Simulation summary

r2SCAN run on single Br atom inserted into amorphous MoN, in one cell, at the most stable site, with nearby atoms Mo 2.49, Mo 2.54, Mo 2.57, N 2.64, Mo 2.81, N 2.83, N 2.83, N 2.86 Å away (remark: a most stable site has a host atom moved to another place, and a lower one may have been missed; a learned potential made the glass) finished: Bader atomic charge q(Br) = -0.46 e, approximate partial volume of Br = 13.4 Å³, Δμ_cell from adding Br = 0.83 Bohr magnetons, maximum host-atom displacement d_max (found for nitrogen) = 2.86 Å